Computed values

compound; space group; system; theory; remark; result; measured
HfS2; R-3m; -; r2SCAN+rVV10; -; calculated E_gap 1.22 eV; HfS2 (phase not stated): band gap 2.0 eV (bulk)
CdMgCa₄P₂As₂; Cm; -; PBEsol; -; calculated Eg (direct) 1.363 eV; -
Al₂B₂P₃N; P3m1; -; HSE06; doubtful; calculated E_gap 0.31 eV; -
Mg₂Cr₄CAs; P3̄m1; -; PBEsol; without LO-TO splitting; highest phonon wavenumber at q = 0 (without LO–TO splitting) 730 1/cm; -
TaNb; Pmm2; -; r2SCAN; -; formation enthalpy 0.00 eV per atom; -
In₆K; Pm3̄m; -; r2SCAN+D3(BJ); -; near-Fermi-level density of states (DOS, window half-width ≈ 0.2 eV) 0.405 states/eV per atom; -
Hf3B2N; P-3m1; -2.4% uniaxial strain along [0001]; rev-vdW-DF2; -; near-Fermi-level density of states (DOS, window half-width ≈ 0.2 eV) 0.261 states/eV per atom; -
Cd₃S₂Te; Immm; -; HSE06; -; calculated E_gap 0.00 eV; -